Computed values

A (010) slab of orthorhombic Ag2SnSe2Te (space group No. 36) (7.5 Å thick) was studied in r2SCAN+SOC (remark: doubtful: it includes the strain energy of another functional's geometry), where its surface energy equals 0.14 J/m².
A (001) slab of orthorhombic V11Pt (space group No. 71) (18.7 Å thick) was studied in HSEsol (remark: doubtful: it includes the strain energy of another functional's geometry), where its surface energy equals 3.34 J/m².
Within mBEEF, a (101) slab of tetragonal PdAg4Zn5 (space group No. 123) (6.0 Å thick) (remark: doubtful: it includes the strain energy of another functional's geometry) is found to have a surface energy of 1.01 J/m².
A (100) slab of tetragonal AlSnS2 (space group No. 140) (11.7 Å thick) was studied in DFT (r2SCAN), where its surface energy equals 0.11 J/m².
The (11-20) surface of Hf2ZrC2N (space group P-3m1) (9.8 Å film) was studied in DFT-PBEsol, where its surface energy equals 3.56 J/m².
The (001) surface of MgAu6Zn5 (space group Immm) (6.6 Å film) was studied in HISS (remark: doubtful: it includes the strain energy of another functional's geometry), where its surface energy equals 0.96 J/m².
Within hybrid DFT (HSE06), a (10-11) slab of rhombohedral Ir2Pd3 (space group No. 166) (9.4 Å thick) (remark: doubtful: it includes the strain energy of another functional's geometry) is found to have a surface energy of 2.10 J/m².
A (100) slab of tetragonal La2YNi2B2N3 (space group No. 139) (5.5 Å thick) was studied in hybrid DFT (HSE06) (remark: doubtful: it includes the strain energy of another functional's geometry), where its surface energy equals 1.66 J/m².